Computed values

Ga1 N1, complex formed by B replacing Ga and Al replacing Ga, charge +1, spin 1/2, about Cs symmetry, nucleus: Ga with 4 N at 1.93 to 2.05 Å, 5.21 Å from the atom with the most spin by DD-PBE0 on HSE06 geometries (remark: the isotropic part lacks core polarization) => isotropic hyperfine parameter a(⁶⁹Ga) -7.96 MHz, anisotropic part (A∥ − a_iso)/2 of the ⁶⁹Ga hyperfine interaction 1.31 MHz